## amorphous phase of In-Ga-Zn-O with 1:4:1 cation stoichiometry, Ga atom (bonded to 4 O; 3.94 Å from the defect) at an O vacancy (charge 0; the missing O was bonded to 1 Ga and 2 Zn; nearest metals Zn at 1.5 Å, Ga at 1.7 Å, Zn at 1.9 Å, Ga at 3.2 Å and In at 3.6 Å)
HSE06 on r²SCAN geometries results
remark: such values missed their lab check; a learned potential made the glass; includes a lasting rearrangement of the glass
⁷¹Ga QCC (C_Q): 18.0 MHz

## amorphous In-Ga oxide (In:Ga = 1:5), Ga atom (with a share of the trapped electrons; neighbours O at 1.85, 1.92 and 1.94 Å; nearest metal Ga at 2.47 Å; 3.11 Å from the defect) at interstitial H (charge -1; as a hydroxyl; nearest metals Ga at 2.6 Å, In at 2.7 Å, Ga at 2.8 Å, Ga at 3.1 Å and Ga at 3.2 Å)
LAK on r²SCAN geometries results
remark: such values missed their lab check; a learned potential made the glass; metals trap two of the electrons, and in HSE06 such forms are almost never as stable as charge +1; includes a lasting rearrangement of the glass
⁷¹Ga QCC (C_Q): -28.4 MHz
EFG tensor asymmetry: 0.36

## amorphous GaZnO_x (Ga/Zn = 2/1), Ga atom (bonded to 4 O and 1 H; to 5 O without the defect; 1.76 Å from the defect) at an O vacancy holding two H (charge +2; as one H on metal and a hydroxyl; the missing O was bonded to 2 Ga and 2 Zn; nearest metals Ga at 1.9 Å, Zn at 1.9 Å, Ga at 2.4 Å, Zn at 2.5 Å and Zn at 3.3 Å)
DFT (r2SCAN) results
remark: such values missed their lab check; a learned potential made the glass; the sign means little, as η is near 1
⁷¹Ga QCC (C_Q): -17.3 MHz
EFG tensor asymmetry: 0.91

## amorphous InGaO_x (In/Ga = 2/1), Ga atom (bonded to 4 O at 1.82 to 1.91 Å), non-defective cell, melt-quench realization 8
LAK on r²SCAN geometries results
remark: such values missed their lab check; a learned potential made the glass
⁷¹Ga QCC (C_Q): 17.4 MHz

## amorphous InGaO_x (In/Ga = 1/1), Ga atom (bonded to 4 O; 3.83 Å from the defect) at an O vacancy holding one H (charge -1; as H on metal; the missing O was bonded to 4 In; nearest metals In at 2.0 Å, In at 2.1 Å, In at 2.3 Å, In at 2.4 Å and In at 3.8 Å)
LAK on r²SCAN geometries results
remark: such values missed their lab check; a learned potential made the glass; it may ionize in a larger cell; metals trap two of the electrons, and in HSE06 such forms are almost never as stable as charge +1
⁷¹Ga QCC (C_Q): -23.1 MHz

## amorphous GaZnO_x (Ga/Zn = 1/1), Ga atom (bonded to 4 O at 1.84 to 1.87 Å) (the higher in coupling of 2 such), non-defective cell, melt-quench realization 7
LAK on r²SCAN geometries results
remark: such values missed their lab check; a learned potential made the glass
⁷¹Ga QCC (C_Q): 15.8 MHz

## amorphous GaZnO_x (Ga/Zn = 5/1), Ga atom (bonded to 4 O; 3.61 Å from the defect) at an O vacancy (charge 0; the missing O was bonded to 1 Ga and 2 Zn; nearest metals Ga at 1.5 Å, Zn at 1.6 Å, Zn at 2.5 Å, Ga at 3.2 Å and Ga at 3.5 Å)
LAK on r²SCAN geometries results
remark: such values missed their lab check; a learned potential made the glass; the sign means little, as η is near 1
⁷¹Ga QCC (C_Q): 14.4 MHz

## non-crystalline Ga2O3, Ga atom (bonded to 5 O; 3.01 Å from the defect) at interstitial H (charge -1; as H on metal; nearest metals Ga at 1.6 Å, Ga at 1.8 Å, Ga at 2.8 Å, Ga at 2.8 Å and Ga at 3.0 Å)
DFT (r2SCAN) results
remark: such values missed their lab check; a learned potential made the glass; usually not the lowest form at this charge; includes a lasting rearrangement of the glass
⁷¹Ga QCC (C_Q): -12.6 MHz
EFG tensor asymmetry: 0.44

## amorphous phase of In-Ga-Zn-O with 2:1:2 cation stoichiometry, Ga atom (bonded to 4 O at 1.82 to 1.88 Å) (the lower in coupling of 2 such), non-defective cell, melt-quench realization 5
r²SCAN with semicore states results
remark: such values missed their lab check; a learned potential made the glass
⁷¹Ga QCC (C_Q): 17.3 MHz

## amorphous phase of In-Ga-Zn-O with 2:1:3 cation stoichiometry, Ga atom (bonded to 5 O at 1.90 to 2.14 Å), non-defective cell, melt-quench realization 7
r²SCAN with semicore states results
remark: such values missed their lab check; a learned potential made the glass
⁷¹Ga QCC (C_Q): 22.1 MHz

## amorphous phase of In-Ga-Zn-O with 2:3:1 cation stoichiometry, Ga atom (bonded to 4 O; 1.89 Å from the defect) at an O vacancy (charge +2; the missing O was bonded to 1 In, 1 Ga and 1 Zn; nearest metals Zn at 1.7 Å, Ga at 1.9 Å, In at 2.3 Å, Ga at 3.5 Å and Ga at 3.8 Å)
LAK on r²SCAN geometries results
remark: such values missed their lab check; a learned potential made the glass; the sign means little, as η is near 1
⁷¹Ga QCC (C_Q): 13.7 MHz

## amorphous GaZnO_x (Ga/Zn = 1/5), Ga atom (with a share of the trapped electrons; neighbours O at 1.87, 1.89 and 1.89 Å; nearest metal Zn at 2.41 Å; 1.49 Å from the defect) at an O vacancy with one H 2.3 Å away (charge -1; as H on metal; the missing O was bonded to 1 Ga and 3 Zn; the metals nearest to the vacant site are Zn at 1.3 Å, Ga at 1.5 Å, Zn at 2.0 Å, Zn at 2.4 Å and Zn at 3.5 Å)
HSE06 on r²SCAN geometries results
remark: such values missed their lab check; a learned potential made the glass; metals trap two of the electrons, and in HSE06 such forms are almost never as stable as charge +1
⁷¹Ga QCC (C_Q): -17.5 MHz
EFG tensor asymmetry: 0.49

## amorphous phase of In-Ga-Zn-O with 4:1:1 cation stoichiometry, Ga atom (bonded to 5 O; 2.38 Å from the defect) at an O vacancy holding two H (charge +2; as one H on metal and a hydroxyl; the missing O was bonded to 3 In; nearest metals In at 2.1 Å, In at 2.1 Å, In at 2.2 Å, In at 3.0 Å and In at 3.5 Å)
LAK on r²SCAN geometries results
remark: such values missed their lab check; a learned potential made the glass; the structure isn't a minimum in HSE06
⁷¹Ga QCC (C_Q): 12.6 MHz

## amorphous phase of In-Ga-Zn-O with 3:1:2 cation stoichiometry, Ga atom (bonded to 4 O; to 5 O without the defect; 2.37 Å from the defect) at an O vacancy (charge +2; the missing O was bonded to 1 In, 2 Ga and 1 Zn; nearest metals Zn at 2.2 Å, Ga at 2.3 Å, Ga at 2.4 Å, In at 2.5 Å and Zn at 3.4 Å)
HSE06 on r²SCAN geometries results
remark: such values missed their lab check; a learned potential made the glass
⁷¹Ga QCC (C_Q): -19.5 MHz

## amorphous phase of In-Ga-Zn-O with 1:3:2 cation stoichiometry, Ga atom (bonded to 4 O; 3.35 Å from the defect) (the higher in coupling of 2 such) at interstitial H (charge -1; as H on metal; nearest metals Ga at 1.8 Å, In at 1.9 Å, Ga at 3.1 Å, Ga at 3.3 Å and Ga at 3.3 Å)
HSE06 on r²SCAN geometries results
remark: such values missed their lab check; a learned potential made the glass; usually not the lowest form at this charge; includes a lasting rearrangement of the glass
⁷¹Ga QCC (C_Q): 14.3 MHz